Computed values

Within PET-MAD-S 1.6 (machine-learned potential), the (11-20) surface of TiTaCAl (R3m) (4.6 Å film) is found to have a surface energy of 2.83 J/m².
Within PBE, WMo$_{3}$N$_{2}$ (100) (Imm2) (4.2 Å film) is found to have a surface energy of 1.98 J/m².
The (001) surface of IrPd2NiGe2 (P-4m2) (19.3 Å film) was studied in PBE, where its surface energy equals 1.17 J/m².
EuGe2-type CaSi$_{2}$ (11-20) (9.7 Å film) was studied in LDA (remark: doubtful: it includes the strain energy of another functional's geometry), where its surface energy equals 1.02 J/m².